Simulation summary

[r²SCAN] Ba5Mg4Ga [P4/mmm]: Ba–Ga nearest-neighbor distance = 3.56 Å, Ba–Mg nearest-neighbor distance = 3.76 Å
[r²SCAN] La2Sc3In4 [P2_1/c]: enthalpy of formation = -0.57 eV per atom
[r²SCAN] La2WO6 [Pmn2_1]: C11 = 195 GPa, C12 = 97.1 GPa, C13 = 84.5 GPa, C22 = 203 GPa, C23 = 99.7 GPa, C33 = 198 GPa
[HSE] Ge2IF3 [C222_1]: theoretical energy band gap = 3.79 eV
[r2SCAN shifted to the HSE06 gap] MgTiIrGa [F-43m]: direct contribution to the absorption coefficient at 589 nm = 17 per μm, ideal solar cell efficiency for a 0.5 μm thick absorber with direct absorption only = 24.4 %
[r2SCAN shifted to the HSE06 gap] Tl2FePu3O12 [C2/m]: n(0) = 2.41, ion-clamped dielectric constant = 5.79, refractive index n (λ = 589 nm) = 2.97, zero-frequency electronic birefringence Δn(0) = 0.178, refractive-index anisotropy at 589 nm = 0.762, direct absorption onset at α = 1 μm⁻¹ = 2.12 eV
[r2SCAN+rVV10] Pd2IrTe6 [P-31m]: L* value = 81, CIELAB a* = 2, b* = -2, C* = 3
[r²SCAN] Mg6AgSn [P4/mmm]: K0 = 49 GPa
[r²SCAN] V6WMo2 [Fmmm]: atomic volume = 14.1 Å3/atom
[r2SCAN shifted to the HSE06 gap] Na3GaP2 [Ibam]: theoretical absorption onset relative to the band gap = 0.23 eV, direct absorption onset at α = 10 μm⁻¹ = 2.31 eV, direct contribution to the absorption coefficient at 589 nm = 1.8 per μm, ideal solar cell efficiency for a 0.5 μm thick absorber with direct absorption only = 18.9 %
[r²SCAN] PtGaAl [F-43m]: spectral position of the reflectivity minimum = 390 nm, reflectance R(λ_dip) = 20 %
[r²SCAN] V5WRu2 [I4/mmm]: atomic volume = 13.5 Å3/atom
[r²SCAN] Sc4IrGa12 [Im-3m]: average net Bader charge per Sc atom = 1.48 e, average net Bader charge per Ir atom = -1.40 e, average net Bader charge per Ga atom = -0.38 e
[r2SCAN+rVV10] Eu2AtBr3 [P6_3mc]: atomic volume = 37.7 Å3/atom
[r2SCAN+rVV10] Cs2RbHgCl5 [Cmc2_1]: mean Bader atomic volume of cesium = 37.7 Å³, mean Bader atomic volume of rubidium = 28.9 Å³, mean Bader atomic volume of mercury = 22.1 Å³, mean Bader atomic volume of chlorine = 34.6 Å³
[r2SCAN+U] Ca3CoIrO6 [C2/c]: C11 = 199 GPa, C12 = 92.1 GPa, C13 = 90.5 GPa, C22 = 193 GPa, C23 = 79.2 GPa, C33 = 236 GPa
[r2SCAN+rVV10] Cs2PaIBr5 [I4mm]: ab-plane effective electron mass = 15 mₑ
[r2SCAN+rVV10] C2H2N4O3 [P2_1/c]: hole eff. mass (3° from ab-plane normal) = 7.7 mₑ, hole band mass in a direction inclined at 3° to [100] = 8.2 mₑ, hole effective mass along the b axis = 24 mₑ
[r2SCAN shifted to the HSE06 gap] andalusite-type Al2GeO5: direct absorption onset at α = 1 μm⁻¹ = 6.26 eV, theoretical absorption onset relative to the band gap = 0.56 eV, direct absorption onset at α = 10 μm⁻¹ = 7.21 eV, direct contribution to the absorption coefficient at 589 nm = 0.00 per μm, ideal solar cell efficiency for a 0.5 μm thick absorber with direct absorption only = 0.0 %
[r2SCAN+rVV10] PbSn2Se3 [P-3m1]: L* value = 82, CIELAB a* = 0.00, b* = -4, C* = 4
[r2SCAN+rVV10] defect chalcopyrite zinc gallium telluride [I-4]: C16 = 0.2 GPa
[r²SCAN] CaYPdGa [Amm2]: orbital-resolved DOS at EF for Ca 3d (eV⁻¹ per Ca atom) = 0.53, orbital-resolved DOS at EF for Y 4d (eV⁻¹ per Y atom) = 1.32, orbital-resolved DOS at EF for Pd 4d (eV⁻¹ per Pd atom) = 0.19, orbital-resolved DOS at EF for Ga 4s (eV⁻¹ per Ga atom) = 0.028, orbital-resolved DOS at EF for Ga 4p (eV⁻¹ per Ga atom) = 1.12
[r2SCAN+rVV10] zirconium triselenide (ZrSe3) [Cmcm]: E above hull = 6 meV/atom, atomization energy per atom = 4.76 eV per atom, D_calc = 5.57 g/cm^3
[r2SCAN+rVV10 shifted to the HSE06 gap] Cs2Ag2USe4 [C2/m]: n(0) = 2.36, ion-clamped dielectric constant = 5.56, refractive index n (λ = 589 nm) = 2.55, zero-frequency electronic birefringence Δn(0) = 0.182, refractive-index anisotropy at 589 nm = 0.279, direct absorption onset at α = 1 μm⁻¹ = 2.46 eV
[r2SCAN+rVV10 shifted to the HSE06 gap] MgGaAlTe4 [I-4]: ordinary index no at 589 nm (E ⊥ c) = 2.90, RI at 589 nm (along c) = 2.93
[r²SCAN] Ti5WGa4 [P4/mmm]: number of 4p electrons per gallium atom in filled states = 2.4, occupied Ga 4p band center relative to the Fermi level = -3.14 eV
[r²SCAN] Sr4RhZn3 [Pmm2]: real relative permittivity (n² − k²) at 633 nm = -5.5, Im(ε) at 633 nm = 11
[r2SCAN+rVV10] Na2Y2NpS6 [C2/m]: VB1–VB2 splitting in the spin channel of the VBM = 0.00 eV
[r2SCAN+rVV10 shifted to the HSE06 gap] LiTl2RuCl6 [P-3m1]: n(0) = 2.04, ion-clamped dielectric constant = 4.18, refractive index n (λ = 589 nm) = 2.18, zero-frequency electronic birefringence Δn(0) = 0.054, refractive-index anisotropy at 589 nm = 0.214, direct absorption onset at α = 1 μm⁻¹ = 2.14 eV
[r2SCAN+rVV10] Ba2LaYSe4 [P2/m]: spectral position of the reflectivity minimum = 550 nm, reflectance R(λ_dip) = 5 %
[r²SCAN] Y8NiSn2 [C2/m]: enthalpy of formation = -0.38 eV per atom
[r²SCAN] LaY2MgN [P4/mmm]: atomic volume = 24.8 Å3/atom